[r2SCAN+rVV10] I-adsorbed Nb(110) (θ = 13.0 I/nm², initially adsorbate-free surface), 0.92 nm² surface cell (remark: a rebuilt layer, which a real surface needn't reach; from a provisional projection): mean I-Nb ICOHP (added I bonded to 3 Nb) = -1.94 eV, mean I-Nb bond order ICOBI (added I bonded to 3 Nb) = 0.37